Calculations on trigonal Cd1 S8 Zn7 (space group No. 156) with DFT (r2SCAN) yield a lattice constant a of 3.844 Å and a lattice constant c of 25.31 Å.

Calculations on cubic BaSnO3 (space group Pm-3m) with RPBE yield a calculated gap between filled and empty levels of 0.000 eV.

Calculations on V_Ge[0] (3-fold site) in trigonal C2 Ge2 Si3 Sn1 (space group No. 156) (32-atom cell, from the pure elements) with PET-OMAD-S (machine-learned potential) yield a defect formation energy of 1.13 eV.

With PET-OMat-S (machine-learned potential), we obtain for the (11-20) face of rhombohedral Bi1 Ga1 In1 Sb1 (space group No. 160) (4.5 Å film) a surface energy of 0.25 J/m².

With DFT (PBEsol), we obtain for the (10-10) face of trigonal Be2 Ga1 Ti3 (space group No. 164) (14.6 Å film) a work function of 3.60 eV.

Calculations on orthorhombic Hf1 O4 Sn1 (space group No. 65) with DFT (PBEsol) yield a volume of 12.3 Å³ per atom.

With DFT (r2SCAN), we obtain for the (100) face of orthorhombic C2 Mo1 Ta1 (space group No. 44) (4.4 Å film) (remark: doubtful: it includes the strain energy of another functional's geometry) a surface energy of 3.15 J/m².

Calculations on Sc3AlGa2N6 (space group C2/m) with DFT (PBE) (remark: doubtful: it includes the strain energy of another functional's geometry) yield an energy of formation of -1.04 eV per atom.

Calculations on the (10-10) face of H₄NF-I (7.5 Å film) with r²SCAN+D3(BJ) yield an electron affinity of 0.66 eV.

Calculations on a free-standing 2D crystal of monoclinic Nb1 Se4 W1 (space group No. 8) (2 layers) with PBE+D3(BJ) yield a work function of 5.40 eV.

With WC, we obtain for the (100) surface of Cu3SbSe4 (space group I-42m) (8.4 Å film) (remark: doubtful: it includes the strain energy of another functional's geometry) a surface energy of 0.67 J/m².

With WC, we obtain for the (010) face of orthorhombic Ge2 N2 O1 (space group No. 36) (8.8 Å film) (remark: doubtful: it includes the strain energy of another functional's geometry) a surface energy of 1.57 J/m².